Calculated properties

With DD-PBE0 on HSE06 geometries, we obtain for Ca on Hf's site next to interstitial Li in monoclinic HfO2 (P21/c) (charge 0, spin 1/2, about C1 symmetry, nucleus: O with 2 Hf at 2.07 to 2.12 Å, 1 O at 2.29 Å and 1 Ca at 2.36 Å, with the most spin) (remark: this charge is never the stable one) a ¹⁷O Fermi contact term of -58.2 MHz, an anisotropic ¹⁷O hyperfine coupling constant b (A∥ = a + 2b) of -89.7 MHz, an oxygen-17 quadrupole coupling constant (QCC) of -10.0 MHz and an integrated spin magnetization in the atom's Voronoi volume of 0.572 electrons.